With HSE06, we obtain for the Zr–S complex ($\mathrm{Zr_{Al}}$–$\mathrm{S_{N}}$) in aluminum nitride (AlN) (charge +1, spin 1/2, about Cs symmetry, nucleus: Al with 3 N at 1.85 to 1.86 Å and 1 S at 2.20 Å, 3.83 Å from the atom with the most spin) an aluminum-27 nuclear quadrupole coupling eQV_zz/h of 11.6 MHz, a nuclear quadrupole coupling asymmetry η of 0.23, a Voronoi spin population of the atom of 0.017 electrons, a l = 0 projected spin population in the atom's PAW sphere of 0.003 electrons, a spin-up minus spin-down p occupation in the atom's PAW sphere of 0.007 electrons and a d contribution to the site's PAW-sphere spin magnetisation of 0.001 electrons. With HSE06-D3(BJ) on r²SCAN+rVV10 geometries, we obtain for one O atom on free-standing h-BN monolayer with a V$_2$ divacancy (remark: barely checked against measurements) an adsorption energy E$_{ads}$ at the most favourable site (referenced to the free atom, positive means bound) of 9.42 eV, a formation energy at the deepest site with ½ O$_2$ as reference of -6.74 eV and a ΔE$_{trap}$ at the deepest site (relative to a pristine-sheet adatom, negative if trapped) of -8.02 eV. With DD-PBE0 on HSE06 geometries, we obtain for the S–C complex ($\mathrm{S_{O}}$–$\mathrm{C_{O}}$) in m-hafnium oxide (charge +1, spin 1/2, on the O site with 3 Hf at a mean 2.08 Å and the O site with 3 Hf at a mean 2.08 Å, about C1 symmetry, nucleus: Hf with 6 O at 2.04 to 2.23 Å and 1 C at 2.37 Å, 2.37 Å from the atom with the most spin) a Voronoi spin population of the atom of 0.043 electrons. Calculations on the Hf site occupied by Al in a stack of amorphous HfO$_2$ between two TiN(001) contacts (5.2 Å from the electrode's outer plane at interface 1, in the amorphous HfO2, at a site bonded to 6 O, 8.6×10¹³ per cm²) with HSE06 (remark: one site in one model) yield a charge state at the electrode Fermi level of -1 e, a number of electrons the electrode gains from the defect, from Bader analysis of -0.46, a shortest interatomic distance from the Al atom to a bonded neighbor, O of 1.830 Å and a Bader effective charge of the Al atom (negative = electrons gained) of 2.58 e. With HISS, we obtain for an O vacancy near the interface of SiO2 on 4H-SiC(1-100) (0.4 Å into the amorphous SiO2 from interface 1, at a site bonded to 2 Si) (remark: one site in one model; the same calculation in HSE06 missed its lab check) a U_eff (q = +1) of -0.57 eV. Calculations on an O atom (bonded to 1 In and 3 Zn; 3.21 Å from the defect) at an O vacancy with one H 2.9 Å away (charge -1; as H on metal; the missing O was bonded to 1 In and 3 Zn; the metals nearest to the vacant site are Zn at 1.5 Å, Zn at 1.6 Å, Zn at 1.9 Å, In at 2.7 Å and In at 2.9 Å) in amorphous ternary oxide containing indium and zinc in a mole ratio of 1 to 2 with HSE06 on r²SCAN geometries (remark: such values missed their lab check; a learned potential made the glass; metals trap two of the electrons, and in HSE06 such forms are almost never as stable as charge +1) yield a ¹⁷O quadrupole coupling constant (C_Q) of 2.63 MHz. Calculations on interstitial O ($\mathrm{O_{i}}$) in niobium carbide (NbC) (space group Fm$\bar{3}$m) (another low site, O takes a site of C and pushes that atom out, O next to 6 Nb and 1 C, host C displaced off the lattice sites, 0.36 Å from the nearest ideal C site) with r2SCAN yield a QTAIM atomic charge q(O) of -1.35 e and an oxygen atomic volume V from Bader partitioning of 10.4 Å^3. With rev-vdW-DF2, we obtain for a single sulfur atom substituted into the titanium lattice 2.2 Å beneath the (0001) face (remark: magnetic, but relaxed without spin; a whole plane shifted sideways, so it may depend on the slab's size) a height of the sulfur atom over the uppermost atoms of the pristine surface of -2.54 Å, a deviation of the sulfur atom from the regular lattice position of 0.58 Å, a d$_{min}$(S–Ti) of 2.48 Å, an atoms-in-molecules (AIM) charge of sulfur of -1.66 e and a maximum displacement of the host atoms of 0.88 Å. With detailed balance with unit sticking on optB88-vdW//rev-vdW-DF2, we obtain for adsorbed CH$_3$NH$_2$ on Al-terminated NiAl(100) (remark: the same calculation in rev-vdW-DF2 missed its lab check on binding energies) a lg(k$_{des}$/s⁻¹) at T = 200 °C of 1.8, a lg(k$_{des}$/s⁻¹) at T = 300 °C of 4.3 and a lg(k$_{des}$/s⁻¹) at T = 400 °C of 6.1. With optB88-vdW on rev-vdW-DF2 geometries, we obtain for an ordered monolayer of the carboxylic acid C13H26O2 (R-COOH → RCOO* + H*, R = dodecyl, H* on a surface anion) on bare rutile GeO2(110) (4.2 molecules per nm², 3 per cell) (remark: this kind of calculation missed its lab check; sensitive to the slab's thickness; such changes were mostly too negative; protons moved, so the layer isn't quite the equation's product) a ΔΦ (vacuum level shift, no band bending) of -2.49 eV. With HSE06 on r²SCAN geometries, we obtain for an O atom (bonded to 3 In and 1 Ga; 2.75 Å from the defect) at an O vacancy holding two H (charge +2; as one H on metal and a hydroxyl; the missing O was bonded to 2 Ga; nearest metals Ga at 1.8 Å, Ga at 2.0 Å, Ga at 2.7 Å, In at 3.3 Å and In at 3.5 Å) in amorphous ternary oxide containing indium and gallium in a mole ratio of 1 to 2 (remark: such values missed their lab check; a learned potential made the glass) a ¹⁷O quadrupole coupling constant (C_Q) of 3.56 MHz. With HSE06, we obtain for In on Si's site next to interstitial Ni in diamond cubic Si (space group Fd-3m) (charge 0, spin 1/2, about Cs symmetry) a summed spin population Σρ(In) of 0.10 electrons, a summed spin population Σρ(Ni) of 0.42 electrons and a summed spin population Σρ(Si) of 0.48 electrons. Calculations on the surface step CH$_3$CH$_2$OH* + O* → CH$_3$CH$_2$O* + OH* on an Mo(110) slab carrying 10.7 preadsorbed O atoms per nm² (1.12 nm² cell) with optB88-vdW//rev-vdW-DF2 (remark: the same calculation in rev-vdW-DF2 missed its lab check on clean surfaces' barriers; the layer has a lower arrangement that the search missed; the layer rearranges into a higher form than its reference, and a lower one may exist) yield an activation energy E$_a$ (reference: reactants adsorbed separately) of 0.66 eV, a reverse E$_a$ relative to isolated adsorbed products of 1.35 eV and a ΔE$_a$,app (covered − clean), with gas-phase reference states of 0.75 eV. Calculations on the W–Al complex ($\mathrm{W_{Hf}}$–$\mathrm{Al_{Hf}}$) in ordered Hf$_{0.5}$Zr$_{0.5}$O$_2$ (space group Pc) (an ordered alloy, in its lowest form at each charge) with DD-r²SCAN (remark: not checked against measurements) yield a relaxation volume in charge state -1 with the Fermi level at the valence band maximum of -5.0 Å^3 and a charge-state -1 relaxation volume, Fermi level pinned to the conduction band edge of -7.1 Å^3. With r2SCAN, we obtain for InP:Zr (F-43m, N_Zr = 6.1×10²⁰ cm⁻³, 3.12% of In sites) (periodic array of neutral dopants, at the undoped r2SCAN+rVV10 lattice, site symmetry -42m, no spin-orbit coupling) (remark: the same calculation in HSE06 missed its lab check; another form is close in energy, and other methods may prefer it; dopant states pin the Fermi level, so the carrier count is an estimate) a computed E$_g$(doped) − E$_g$(undoped), taken between host-like band edges of 0.150 eV. With r2SCAN, we obtain for BAs (space group F-43m) doped with Si to 1.1×10²¹ cm⁻³ (3.12% substitution of As) (periodic array of neutral dopants, at the undoped r2SCAN lattice) (remark: not checked against measurements) a ⟨Δa/a⟩ expected on full cell relaxation of -0.082 %, a relative change in lattice parameter per unit dopant concentration of -0.72 Å^3 and a computed bandgap shift caused solely by the dopants' lattice strain of -0.003 eV. With HSE06 on r²SCAN+rVV10 geometries, we obtain for the polar Pca2₁ phase of ZrO$_2$ doped with N on 3.12% of anion sites and compensated by vacancies on 1.56% of O sites ((111) film at +2% biaxial strain, Zr32O61N2 cell, uniform polarization reversal through the tetragonal structure) (remark: the tetragonal structure is distorted) a computed energy band gap (at the transition state) of 4.79 eV. Calculations on the aqueous cleavage of the Si-O bond of Si(OSiH3)(OH)2-OH (a cluster model of SiO2) by H2F3⁻ (3 further explicit waters, etchant at 1 mol/L, an alternative to the lowest path found, associative path) with LC-ωPBE-D3(BJ)/SMD//B3LYP-D4 (remark: this method missed its lab check) yield a free energy of activation ΔG$_{act}$ (25 °C, max. rise from reactants or any prior minimum) of 52.9 kJ mol⁻¹. With r²SCAN on r²SCAN+rVV10 geometries, we obtain for a C atom (in C9H24N3O3Zr; bonded to 2 H, N and C; one of 2 alike) of the adsorbed product of the step O-Zr(NEtMe)3* + O3 → O-Zr(NEtMe)2(NMeCHMe-OOOH)* (earlier: Zr(NEtMe)4 binds at O-H and loses NEtMe as HNEtMe) on silanol-terminated SiO$_2$ (α-cristobalite, (101) face) with 4.9 single ≡Si–OH sites per nm² (coverage 0.61 per nm²) (remark: the product may have lower forms) a Bader effective charge of carbon in the ground state of 0.39 e, a net Bader charge of the core-ionized carbon atom, core-hole charge included of -0.73 e, an adsorbate Bader electron gain in the core-hole state (overstates charge transfer) of 0.08 and a max–min spread in initial-state C 1s chemical shifts among like atoms of 0.12 eV. With harmonic transition-state theory on r²SCAN+rVV10//rev-vdW-DF2, we obtain for CH$_3$N(ads) → CH$_2$N(ads) + H(ads) on Al/Cu-terminated θ-CuAl$_2$(101) (remark: the same calculation in rev-vdW-DF2 missed its lab check on barriers) a log₁₀ of the forward rate constant k$_f$ (s⁻¹) at 200 °C of -0.7, a log₁₀ of the forward rate constant k$_f$ (s⁻¹) at 300 °C of 1.7, a log₁₀ of the forward rate constant k$_f$ (s⁻¹) at 400 °C of 3.3 and a base-10 logarithm of the per-site reverse rate constant in s⁻¹ at 300 °C and unit coverages of 4.6. Calculations on Bi diffusion via vacancies in tantalum nitride (TaN) (space group P$\bar{6}$m2) (on N's site, paired with a vacancy of N) with PBEsol on r²SCAN geometries (remark: not checked against measurements; a structure wasn't relaxed in its final electronic state) yield a solute–vacancy binding enthalpy at 0 K (positive when the pair is bound) of 0.53 eV. Calculations on an O atom (bonded to 3 In; 2.65 Å from the defect) at an O vacancy holding one H (charge -1; as H on metal; the missing O was bonded to 1 In, 2 Ga and 1 Zn; nearest metals Ga at 1.6 Å, Ga at 1.6 Å, Zn at 2.1 Å, In at 2.1 Å and In at 3.7 Å) in In-Ga-Zn oxide (amorphous, 2:1:1 metal atomic ratio) with r2SCAN (remark: such values missed their lab check; a learned potential made the glass; it may ionize in a larger cell; metals trap two of the electrons, and in HSE06 such forms are almost never as stable as charge +1) yield a ¹⁷O quadrupole coupling constant (C_Q) of -3.02 MHz and an asymmetry parameter of the nuclear quadrupole interaction of 0.78. With r2SCAN, we obtain for a Zn atom (neighbours O at 1.90, 1.94, 2.03 and 2.18 Å; nearest metal In at 2.77 Å; 2.93 Å from the defect) at interstitial H (charge +1; as a hydroxyl; nearest metals Zn at 2.5 Å, Zn at 2.5 Å, Zn at 2.5 Å, In at 2.7 Å and In at 2.8 Å) in amorphous ternary oxide containing indium and zinc in a mole ratio of 1 to 1 (remark: such values missed their lab check; a learned potential made the glass; includes a lasting rearrangement of the glass) a ⁶⁷Zn C_Q of 32.3 MHz and an asymmetry parameter of the nuclear quadrupole interaction of 0.69. With LAK on r²SCAN geometries, we obtain for a Zn atom (bonded to 3 O and 1 H; to 4 O without the defect; 1.60 Å from the defect) at an O vacancy holding one H (charge -1; as H on metal; the missing O was bonded to 1 In and 3 Zn; nearest metals Zn at 1.6 Å, Zn at 1.9 Å, In at 2.1 Å, Zn at 2.5 Å and Zn at 3.1 Å) in amorphous ternary oxide containing indium and zinc in a mole ratio of 1 to 5 (remark: such values missed their lab check; a learned potential made the glass; it may ionize in a larger cell; metals trap two of the electrons, and in HSE06 such forms are almost never as stable as charge +1) a ⁶⁷Zn C_Q of 13.2 MHz. Calculations on ruthenium (Ru) (space group Fm$\bar{3}$m) (under a constant hydrostatic tension of 2 GPa, in tension along [111], other stresses relaxed, stress and strain counted from the hydrostatic state) with r2SCAN (remark: past the first instability in r2SCAN) yield an ε$_{trans}$ (⊥ load, ⊥ [1$\bar{1}$0]) at ε$_{axial}$ = +20% of -2.6 % and an ε$_{trans}$ (⊥ load, ⊥ [1$\bar{1}$0]) at ε$_{axial}$ = +22.5% of -2.9 %. With PBEsol ΔSCF on r²SCAN geometries, we obtain for a W atom (bonded to 1 O at 2.24 Å and 10 W at 2.65 to 3.28 Å; bonded to the added W; in the electrode's outer plane) at W on Al's site (2.4 Å into the amorphous Al2O3 from the electrode's outer plane) in a stack of W(110)/amorphous Al$_2$O$_3$/W(110) with an excess of 6.2 O atoms nm⁻² (remark: atoms' shifts narrowly missed their lab check; one small model of the interface; the stack has a lower, rebuilt form; includes a wider rearrangement of the stack) a W 4f7/2 core-electron binding energy (CEBE) from the Fermi level, with one-line calibration to experiment of 31.21 eV, a ΔBE of W 4f (reference: mean line inside the electrode, defect absent) of 0.05 eV, an initial-state (IS) core-level shift ΔE$_{IS}$ of W 4f, with the mean binding energy inside the electrode of the defect-free system taken as zero of 0.16 eV and a final-state contribution to the W 4f core-level shift relative to the mean line inside the electrode without the defect of -0.11 eV. Calculations on an O atom (bonded to 2 In and 1 Zn; to 3 In and 1 Zn without the defect; 3.49 Å from the defect) at an O vacancy (charge 0; the missing O was bonded to 3 In and 1 Zn; nearest metals In at 2.1 Å, Zn at 2.1 Å, In at 2.1 Å, In at 2.4 Å and In at 3.8 Å) in amorphous In-Zn oxide (In:Zn = 5:1) with LAK on r²SCAN geometries (remark: such values missed their lab check; a learned potential made the glass; it may ionize in a larger cell) yield a ¹⁷O quadrupole coupling constant (C_Q) of 3.10 MHz. With RPBE + transition-state theory with a kT/h prefactor, we obtain for oxygen vacancy (V_O) close to the interface between amorphous La$_2$O$_3$ and amorphous SiO$_2$ (5.9 Å into the amorphous SiO2 from interface 1, total charge 0, reaction: Si-Si + H2O → Si-OH + H-Si) (remark: one path at one site in one model; not checked against measurements) a log10 of the ZPE-corrected forward rate constant in s⁻¹ at 125 °C of -0.7, a log10 of the ZPE-corrected forward rate constant in s⁻¹ at 400 °C of 5.1, a common logarithm of the zero-point-corrected back-reaction rate in s⁻¹ at 125 °C of -13.3 and a common logarithm of the zero-point-corrected back-reaction rate in s⁻¹ at 400 °C of -2.4. With optB88-vdW//rev-vdW-DF2, we obtain for the SiH$_2$I adsorbate on the Si termination of NbSi$_2$(10$\bar{1}$2) with an existing N(CH$_3$)$_2$ adlayer (3.9 N(CH$_3$)$_2$ nm⁻²) (1.53 nm² cell) (remark: the same calculation in rev-vdW-DF2 missed its lab check on clean surfaces; the layer rearranges into a higher form than its reference, and a lower one may exist; a bond is so stretched that an adsorbate may be little more than its pieces) a change in adsorbate binding energy from the clean surface (positive = weakened, negative = strengthened) of 0.62 eV. Calculations on gaseous SiHF2N(CH3)2 with ωB97X-D3(BJ) yield a permanent electric dipole moment (μ) of 2.66 D. Calculations on NaCl (space group Fm-3m) (in shear on (001) along [110], other stresses relaxed) with r2SCAN yield a normal strain ε$_n$ across the shear plane at γ = 21% of 0.6 %, a normal strain ε$_n$ across the shear plane at γ = 24.5% of 0.9 %, a normal strain ε$_n$ across the shear plane at γ = 28% of 1.2 %, a normal strain ε$_n$ across the shear plane at γ = 31.5% of 1.5 % and a normal strain ε$_n$ across the shear plane at γ = 35% of 1.9 %. With transition-state theory on r²SCAN+rVV10, we obtain for the ligand transfer F* + Htfac → tfac* + HF (tfac = trifluoroacetylacetonate), which hands tfac to a top Zn atom (originally bonded to 4 F and 1 O) on fluorinated wurtzite ZnO(10-10), with 11.9 F per nm² (1.34 nm² cell) (remark: this method missed its lab check on barriers; a higher saddle may lie on the way; the barrier may be largely the molecule's release from another site; the products lie above the transition state; the surface is metastable, as it has a lower form) a log10 of the rate constant (s⁻¹) from the adsorbed state at 150 °C of 6.8, a log10 of the rate constant (s⁻¹) from the adsorbed state at 250 °C of 7.8 and a log10 of the rate constant (s⁻¹) from the adsorbed state at 350 °C of 8.5.